Compound, Space group, Case, Theory, Remark, Result
Au3Li, "P4/mmm, #123", in the unit cell of Au3Zn, DFT-PBEsol, -, DOS near EF (about ±0.2 eV) 0.299 states/eV per atom; ħω_p (directional average) 7.762 eV; Drude plasma frequency for light polarized in the basal plane 7.705 eV; c-axis Drude plasma frequency 7.874 eV; orientation-averaged ρλ product 9.530 10⁻¹⁶ Ω m²; (ρλ)_ab 9.475 10⁻¹⁶ Ω m²
Pd3Ga2B, "Pmm2, #25", -, DFT-PBEsol, -, DOS near EF (about ±0.2 eV) 0.330 states/eV per atom; arithmetic mean of the Voigt and Reuss shear moduli 47.38 GPa; polycrystalline Young's modulus (Hill) 129.8 GPa; ħω_p (directional average) 5.403 eV; orientation-averaged ρλ product 12.21 10⁻¹⁶ Ω m²; Voigt-Reuss-Hill Poisson ratio ν_VRH 0.370
BaIrNiAs2, "I-4m2, #119", -, v2-sregTM, -, DOS near EF (about ±0.2 eV) 0.919 states/eV per atom
InGa4PBi4, "R3m, #160", -, WC, -, DOS near EF (about ±0.2 eV) 0.140 states/eV per atom
RuPt2CuAl2, "P-4m2, #115", -, hybrid DFT (HSE06), -, DOS near EF (about ±0.2 eV) 0.345 states/eV per atom; arithmetic mean of the Voigt and Reuss shear moduli 31.34 GPa; polycrystalline Young's modulus (Hill) 88.30 GPa; elastic stiffness c11 187.8 GPa; elastic stiffness c12 141.4 GPa; elastic stiffness c13 150.5 GPa
ordered Zr0.5Ti0.5Te2, "P2/m, #10", strained +5.4% in shear between [010] and [100], HSEsol, -, DOS near EF (about ±0.2 eV) 0.230 states/eV per atom
Ti2Rh, I4/mmm, +0.5% biaxial strain in the (100) plane, DFT-PBEsol, -, "DOS near EF (about ±0.2 eV) 0.484 states/eV per atom; ⟨vF⟩ 4.032 10⁵ m/s; E_strained − E_unstrained 0.690 meV/atom; average in-plane normal stress (+ tensile, − compressive) 1.492 GPa"
ScZrRh2, Fm-3m, -, DFT-PBEsol, -, DOS near EF (about ±0.2 eV) 0.779 states/eV per atom; ⟨vF⟩ 4.228 10⁵ m/s
RuCuBi2O6, "R3, #146", pressure: 2 GPa, optPBE-vdW, not the ground state, DOS near EF (about ±0.2 eV) 0.379 states/eV per atom; spin polarization around the Fermi energy 0.98 %; largest on-site spin moment 1.506 μ_B
NbVCN, "P-6m2, #187", -, DFT-PBEsol, -, DOS near EF (about ±0.2 eV) 0.603 states/eV per atom; spin polarization around the Fermi energy 15.03 %; arithmetic mean of the Voigt and Reuss shear moduli 193.2 GPa; polycrystalline Young's modulus (Hill) 479.6 GPa; elastic stiffness c11 514.2 GPa; elastic stiffness c12 135.2 GPa
Y2CuZnAs2O2, P-4m2, +0.8% biaxial strain in the (110) plane, r2SCAN+D3(BJ), -, "DOS near EF (about ±0.2 eV) 0.179 states/eV per atom; E_strained − E_unstrained 1.064 meV/atom; average in-plane normal stress (+ tensile, − compressive) 1.260 GPa"
Ru2CoAl3, "P-3m1, #164", -, rSCAN, -, DOS near EF (about ±0.2 eV) 0.624 states/eV per atom
TiNiSi4, P4/mmm, -, DFT-PBEsol, -, DOS near EF (about ±0.2 eV) 0.360 states/eV per atom; arithmetic mean of the Voigt and Reuss shear moduli 98.61 GPa; polycrystalline Young's modulus (Hill) 242.4 GPa; elastic stiffness c11 240.1 GPa; elastic stiffness c12 96.11 GPa; elastic stiffness c13 100.2 GPa
Sc3Ir2Ag, "P4/mmm, #123", -, MS-PBEl, doubtful, DOS near EF (about ±0.2 eV) 0.381 states/eV per atom
IrRhCdPb, "F-43m, #216", -, DFT-PBEsol, -, DOS near EF (about ±0.2 eV) 0.684 states/eV per atom; ⟨vF⟩ 3.568 10⁵ m/s; elastic stiffness c11 155.3 GPa; elastic stiffness c12 171.9 GPa; elastic stiffness c44 65.04 GPa
L12 ZrAl3, Pm-3m, at 12 GPa, hybrid DFT (HSE06), -, DOS near EF (about ±0.2 eV) 0.418 states/eV per atom; ⟨vF⟩ 7.530 10⁵ m/s
ScIrSi3, "I4mm, #107", -, hybrid DFT (HSE06), -, DOS near EF (about ±0.2 eV) 0.213 states/eV per atom; arithmetic mean of the Voigt and Reuss shear moduli 48.61 GPa; polycrystalline Young's modulus (Hill) 131.2 GPa; elastic stiffness c11 194.8 GPa; elastic stiffness c12 98.35 GPa; elastic stiffness c13 117.2 GPa
ZrNbCN, P21/m, -, hybrid DFT (HSE06), -, DOS near EF (about ±0.2 eV) 0.277 states/eV per atom
PdNiGe2Si2, "R-3m, #166", -, OFR2, -, DOS near EF (about ±0.2 eV) 0.350 states/eV per atom
Ge2SSe2Te, "P3m1, #156", -, DFT (LDA), -, DOS near EF (about ±0.2 eV) 0.418 states/eV per atom
CaCd5As4, "P-3m1, #164", -, DFT (LDA), -, DOS near EF (about ±0.2 eV) 0.159 states/eV per atom
Sc2TaZn6, "P6/mmm, #191", -, PBEsol+SOC, -, DOS near EF (about ±0.2 eV) 0.556 states/eV per atom
Ta2Au2In, "I4/mmm, #139", in the unit cell of Ta2Rh2In, DFT-PBEsol, -, DOS near EF (about ±0.2 eV) 0.945 states/eV per atom; ħω_p (directional average) 4.992 eV; Drude plasma frequency for light polarized in the basal plane 5.458 eV; c-axis Drude plasma frequency 3.895 eV; orientation-averaged ρλ product 9.134 10⁻¹⁶ Ω m²; (ρλ)_ab 7.635 10⁻¹⁶ Ω m²
Ta2WNb, "F-43m, #216", in the unit cell of Ta2WMo, DFT (LDA), -, DOS near EF (about ±0.2 eV) 0.935 states/eV per atom; ⟨vF⟩ 6.837 10⁵ m/s